With r2SCAN+rVV10, we obtain for a C atom (in C5H15N2Si; bonded to 3 H and Si) of the adsorbed product of the step O-H* + SiMe2(NMe2)2 → O-SiMe(NMe2)2* + CH4 on amorphous SiO₂ surface at a coverage of 4.1 OH per nm² (adsorbed at an areal density of 0.69/nm²) (remark: one small patch, and a learned potential made the glass; the surface is metastable, as it has a lower form; the product may have lower forms) a bond length C-H of 1.09 Å, a bond length C-Si of 1.85 Å and a height above the adsorbate-free surface's top heavy atom of 2.0 Å.